{"formula": "thermal ALD of CuAl on Al/Cu-terminated η2-CuAl(001) (axes b < c < a) from Cu(hfac)2, then Al(CH3)3", "case": "doses: 10 Pa for 2 s then 100 Pa for 10 s, with 5 s purges, hfac: hexafluoroacetylacetonate", "xc": "a mean-field microkinetic model on rev-vdW-DF2 (worse than guessing on published processes)", "remark": "this model missed its lab check; the precursor already loosens a ligand as it lands; the model has no sink for the precursor's carbon, so any that stays limits growth; saturation is unsure, as dense layers rebuild the surface; no growth of CuAl, with solid Al2O3 favoured; that may be false, as this functional puts deposition too far uphill", "net Al growth per cycle at 100 °C [atoms/nm²]": 0.00, "net Cu growth per cycle at 100 °C [atoms/nm²]": 0.00, "net Al growth per cycle at 200 °C [atoms/nm²]": 0.00, "net Cu growth per cycle at 200 °C [atoms/nm²]": 0.00, "net Al growth per cycle at 300 °C [atoms/nm²]": 0.00, "net Cu growth per cycle at 300 °C [atoms/nm²]": 0.00}
{"formula": "reactant complex of the gas-phase ligand exchange Ni(CH2CHCH2)Cp + Al(N(CH3)2)3 → Ni(N(CH3)2)Cp + Al(CH2CHCH2)(N(CH3)2)2", "case": "singlet spin state", "xc": "ωB97X-D3(BJ)", "Al-C internuclear distance for the bond formed in going from reactants to products [Å]": 3.88, "Mayer bond order (MBO) of the Al–C bond created during the reaction": 0.00}
{"formula": "amorphous In-Ga-Zn oxide (In:Ga:Zn = 5:1:3)", "case": "In atom (bonded to 5 O; 3.61 Å from the defect) at an O vacancy (charge +2; the missing O was bonded to 2 In and 2 Zn; nearest metals In at 2.1 Å, Zn at 2.2 Å, In at 2.6 Å, Zn at 2.8 Å and In at 3.4 Å)", "xc": "r2SCAN", "remark": "such values missed their lab check, which had only other elements; a learned potential made the glass", "¹¹⁵In NQCC (C_Q) [MHz]": 124, "electric field gradient asymmetry parameter": 0.42}
{"formula": "bare Ag(111)", "case": "reaction Ti(NMe2)4 → Ti(NMe2)3* + NMe2* (dissociative adsorption), 1.15 nm² cell", "xc": "r²SCAN+rVV10", "TS bond length of the Ti–N bond that is cleaved [Å]": 3.11, "lower bound on the magnitude of the imaginary frequency at the transition state [cm⁻¹]": 46}
{"formula": "SiH2I adsorbed on Si-terminated IrSi(011) (axes b < a < c) precovered with 2.5 CH2CHCH2 per nm²", "case": "slab area 1.57 × 10⁻¹⁴ cm² per cell", "xc": "RPBE//rev-vdW-DF2", "remark": "the same calculation in rev-vdW-DF2 missed its lab check on clean surfaces", "ΔEf (vs. SiH4(g), HI(g), H2(g)) [eV]": -1.19}
{"formula": "aqueous complexation [Ga(C3H2O4)2(H2O)2]⁻ + C3H2O4²⁻ = [Ga(C3H2O4)3]³⁻ + 2 H2O", "case": "ligand, in any protonation state: malonate", "xc": "LC-ωPBE-D3(BJ)/SMD//B3LYP-D4 with no outer waters", "remark": "the same calculation in ωB97M-V/SMD missed its lab check; the method's mean absolute error on like measurements is 10.4 log units", "binding constant expressed as log10 K at 25 °C": 12.6}
{"formula": "the aqueous equilibrium [Ba(H2O)9]²⁺ + Cl⁻ ⇌ [BaCl(H2O)7]⁺ + 2 H2O", "xc": "ωB97M-V/SMD//B3LYP-D4 with no outer waters", "remark": "this method missed its lab check; the method's mean absolute error on like measurements is 9.3 log units", "binding constant expressed as log10 K at 25 °C": 5.2, "ΔrG⦵(25 °C) [kJ mol⁻¹]": -29.5}
{"formula": "aqueous cleavage of the Si-O bond of Si(OH)2F-OH by HF2⁻ with NH4⁺", "case": "associative route in 1 M pre-associated etchant with 3 extra explicit solvent waters", "xc": "ωB97M-V/SMD//B3LYP-D4", "remark": "this method missed its lab check", "ΔE_elec of the reactant complex vs. separated reactants [kJ mol⁻¹]": -58.3, "electronic energy of TS1 (Si–F bond formation and H transfer) relative to the separated reactants [kJ mol⁻¹]": -35.2, "ΔE_elec of the first intermediate (adduct) vs. separated reactants [kJ mol⁻¹]": -63.4, "ΔE(TS2, H transfer) relative to separated reactants [kJ mol⁻¹]": -48.6, "Eel(INT2, adduct) − Eel(separated reactants) [kJ mol⁻¹]": -55.8, "electronic energy of the third saddle point (Si-O breaking) relative to the separated-reactant limit [kJ mol⁻¹]": -44.1}